Q: What does r2SCAN meta-GGA give for CuIn3 [P21/m]?
A: The a-axis lattice constant is 4.260 angstrom, the cell parameter along the b axis is 7.881 angstrom, the unit-cell edge length c is 5.445 angstrom, the mass density is 7.841 g/cc, the mean NN distance is 2.757 angstrom and the lattice angle β of the conventional cell is 109.0 deg.

Q: What does HSE06 hybrid DFT give for the (101) facet of BaScSi [P4/nmm, tetragonal] (8.0 Å film)?
A: The WF is 3.35 eV.

Q: What does DFT-LDA give for MoPt3 [P63/mmc, hexagonal]?
A: The cell volume per atom is 14.7 A^3/atom.

Task: estimate the r2SCAN meta-GGA result for a neutral N vacancy (site 2 of 6) in Zr2Ti3NbN6 [Pmm2] (48-atom cell).
Answer: DOS near E_F (about ±0.4 eV) 0.407 states/eV per atom

Q: What does r2SCAN meta-GGA give for the (100) surface of ScCoBN [P4/nmm] (9.9 Å film)?
A: The mean NN distance is 1.773 angstrom, the vertical distance between the film's topmost and bottommost nuclei is 8.471 angstrom and the minimum nearest-neighbour distance is 1.412 angstrom.

Q: What does MEAM (force field) give for Ca4Mg [P-421c, tetragonal]?
A: The Hill shear modulus is 6.61 GPa, the Hill-averaged Young's modulus is 17.77 GPa, the single-crystal elastic constant C11 is 25.20 GPa, the single-crystal elastic constant C12 is 21.53 GPa, the single-crystal elastic constant C13 is 10.26 GPa and the single-crystal elastic constant C33 is 36.75 GPa.

Task: estimate the GGA-PBEsol result for a neutral Te vacancy (site 2 of 3) in Sc5Te8 [C2/m] (26-atom cell).
Answer: DOS near E_F (about ±0.4 eV) 0.137 states/eV per atom

Q: What does r2SCAN meta-GGA give for the (10-10) facet of Y2Pt4InGa [P-3m1, trigonal] (7.7 Å film)?
A: The specific surface energy is 1.71 J/m2.

Task: estimate the r2SCAN meta-GGA result for the point defect Sc(Zr)× in ScZrSi [P4/nmm, tetragonal] (24-atom cell).
Answer: mean radial shift ⟨Δr⟩ of the defect's first neighbours (negative if inward) -0.008 angstrom and largest displacement of a host atom 0.023 angstrom

Q: What does r2SCAN+rVV10 give for the point defect Pb(Zn) (site 3 of 3) in Zn2SiO4-V [Imma, orthorhombic] (1 in 8)?
A: The energy of substitution is 2.87 eV.

Q: What does HLE17 give for a (111)-oriented slab of Cu2P (about 12 Å thick, with Au for the outermost Cu) (remark: doubtful)?
A: The WF is 5.29 eV.

Q: What does MACE-MPA-0 (machine-learned potential) give for the point defect Vac(Pt)× in PtAu2 [P-3m1, trigonal] (27-atom cell, Pt-rich)?
A: The energy of formation is 0.98 eV.